Simulation summary

Within GAM, CaZn$_{2}$SO$_{6}$ in R$\bar{3}$ is found to have an electron effective mass of 0.40 m₀.
Within HSE06, GdIr$_{2}$Ga$_{2}$ in I4/mmm is found to have a bulk modulus of 143 GPa.